Calculated properties

When hexagonal ZnBi2 (space group P6/mmm, #191) is calculated with r2SCAN+D3(BJ), the density of states N(E) averaged over approximately EF ± 0.2 eV is 0.475 states/eV per atom.
When HfNbSe4 (space group P-3m1) is calculated with optB88-vdW, the enthalpy of formation is -1.1 eV/atom.